## AlGeO$_3$ (P$\bar{3}$1m, #162)
HSE results
computed band gap: 5.06 eV